Computed values

Calculations on a Zn atom (with a share of the trapped electrons; neighbours O at 2.06, 2.10 and 2.24 Å; nearest metal Zn at 2.57 Å; 1.67 Å from the defect) at an O vacancy (charge 0; the missing O was bonded to 1 In and 2 Zn; nearest metals Zn at 1.7 Å, Zn at 1.7 Å, In at 2.5 Å, Ga at 3.6 Å and Zn at 3.6 Å) in amorphous InGaZnO4 (cooled at 270 K/ps) with DFT-r2SCAN (remark: not checked against measurements; a learned potential made the glass; with the core hole its sign may differ) yield a Zn 1s binding energy shift without final-state effects, relative to the Zn average in the defect-free film of 0.67 eV and a Zn 1s BE shift (initial state only, same atom, defective minus pristine) of 0.58 eV.